Compound & Symmetry & Case & Theory & Remark & Result & experiment \\
\hline
ordered Ta₀.₂₅Nb₀.₇₅P & C2 & neutral P vacancy (V_P) (site 3 of 3), relative to the pure elements, supercell of 32 atoms & LDA & doubtful: it includes the strain energy of another functional's geometry & ΔE_f 4.90 eV & - \\
Pb3S2Se & P-3m1 & - & rev-vdW-DF2 & doubtful: it includes the strain energy of another functional's geometry & E_form -0.63 eV/atom & - \\
Zn₃S₂Se (112̄0) & P3m1 & t_film = 7.7 Å & PET-OMat-S (machine-learned potential) & - & E_surf 0.35 J m-2 & - \\
Pb₃SSe₂ (112̄0) & P3̄m1 & t_film = 4.3 Å & r²SCAN & - & CBM depth below vacuum 3.10 eV & - \\
Sn2Ge2S3Te & Pm & - & TASK & - & calculated E_g 0.88 eV & - \\
Bi6Te5Se & P3m1 & neutral N interstitial, 36-atom cell, from the pure elements & PBE+D3(BJ) & - & ΔE_f 2.44 eV & - \\
ordered Hf₀.₇₅Ti₀.₂₅O₂ & P4̄3m & neutral O vacancy (V_O) (4-fold site), relative to the pure elements, supercell of 24 atoms & PBE & doubtful: it includes the strain energy of another functional's geometry & ΔE_f 5.52 eV & - \\
Mg₂CdZnO₄ (112̄0) & P3m1 & t_film = 5.0 Å & HSE06 & - & calculated smallest direct gap 3.287 eV & - \\
hexagonal diamond Si (112̄0) & - & hydrogen-terminated film, 9.6 Å thick & PBE & - & E_vac − E_VBM 4.77 eV & - \\
cubic BaSnO3 & Pm-3m & neutral Sn vacancy, 40-atom cell, from the pure elements & PBE & - & ΔE_f 9.69 eV & - \\
Hf2Al & I4/mcm & - & AM05 & - & D(E) averaged from about 0.4 eV below to about 0.4 eV above E_F 0.990 states/eV per atom & - \\
In4As3Sb & Cm & neutral Sb-on-As antisite (site 2 of 4), 32-atom cell, from the pure elements & r²SCAN & - & ΔE_f 0.43 eV & - \\
ZrTiNbN₃ & Imm2 & - & PBEsol & doubtful: it includes the strain energy of another functional's geometry & E_form -1.69 eV/atom & - \\
BaSrZr2O6 & Pmm2 & - & PBEsol & doubtful & directional harmonic mean hole mass ⟨1/m_h*⟩⁻¹ 1.276 m_0 & - \\
L10 NiPt & P4/mmm & - & revPBE & - & calculated E_g 0.00 eV & Pt0.5Ni0.5 (alloy, disordered fcc, Fm-3m): band gap 0 eV (a metal, no gap) \\
TaO₂ (1 1 0) & I4₁/amd & t_film = 7.1 Å & r²SCAN & - & average nearest-neighbor distance 1.917 Å; film thickness t from the outermost nuclear positions 6.013 Å; closest atom–atom distance 1.860 Å & - \\
PbP₆ & P1̄ & - & PBE+D3(BJ) & - & D(E) averaged from about 0.4 eV below to about 0.4 eV above E_F 0.346 states/eV per atom & - \\
GeSiCSn (112̄0) & P3m1 & t_film = 7.4 Å & PBEsol & - & average nearest-neighbor distance 2.050 Å; film thickness t from the outermost nuclear positions 6.898 Å; closest atom–atom distance 1.780 Å & - \\
rock-salt CdSe (1 1 0) & - & t_film = 6.0 Å & LDA & - & E_surf 0.79 J m-2 & - \\
AlN (101̄0) & - & t_film = 10.8 Å & PET-OMAD-S (machine-learned potential) & - & E_surf 2.25 J m-2 & - \\
TaPbSe₂ (112̄0) & P6̄m2 & t_film = 10.2 Å & LDA & - & average nearest-neighbor distance 2.626 Å; film thickness t from the outermost nuclear positions 8.810 Å; closest atom–atom distance 2.441 Å & - \\
BiInSb₂Te₆ & Cm & nanosheet, 1-layer-thick film & PET-OMAD-S (machine-learned potential) & doubtful: it includes the strain energy of another functional's geometry & E_form -0.16 eV/atom & - \\
Ga2NAs & P3m1 & - & PBEsol & - & atomic volume 16.6 Å³/atom & - \\
SnSTe & P3m1 & nanosheet, thickness of 4 layers & r2SCAN+D3(BJ) & - & D(E) averaged from about 0.2 eV below to about 0.2 eV above E_F 0.262 states/eV per atom & - \\